Computed values

When NaCr3Se3 in P63/m is calculated with DFT (r2SCAN), the hole effective mass in the ab plane is 27 m0 and the effective hole mass along the crystallographic c axis is 2.1 m0.